PBEsol predicts that MnCoFe6Pd2Ni2 (#6) (1 + 1 superlattice) (remark: doubtful) has a mean bond length at the Mn site for 12-fold coordination of 2.528 Å and a mean bond length at the Co site for 12-fold coordination of 2.526 Å.
PBEsol gives MnFePtNi3 (#47) (1 + 1 superlattice) a mean bond length at the Mn site for 12-fold coordination of 2.535 Å.
PBEsol gives Mn3Fe3Co2 (#11) (2 + 2 superlattice) a mean bond length at the Mn site for 12-fold coordination of 2.418 Å and a mean bond length at the Fe site for 12-fold coordination of 2.413 Å.